{"formula": "CuZn", "sg": "R-3m", "case": "neutral Zn-on-Cu antisite, 32-atom cell, Cu-rich", "xc": "DFT-PBEsol", "E_f [eV]": 0.15}
{"formula": "ZrHf3O8", "sg": "Pmmm", "case": "neutral O vacancy (site 1 of 4), 24-atom cell, from the pure elements", "xc": "SCAN", "remark": "doubtful: it includes the strain energy of another functional's geometry", "E_f [eV]": 7.44}
{"formula": "In2AlPAs2", "sg": "Cm", "case": "neutral In vacancy, 30-atom cell, from the pure elements", "xc": "DFT (r2SCAN)", "E_f [eV]": 4.03}
{"formula": "TiCoSi", "sg": "P31m", "case": "neutral Co vacancy, 27-atom cell, from the pure elements", "xc": "DFT-PBE", "E_f [eV]": 2.44}